At the PBEsol level, Te substituting for Se (next to 1 Nb and 2 Zr) in a sheet of Zr2NbSe6 (1 in 18) shows a substitutional energy of 0.74 eV.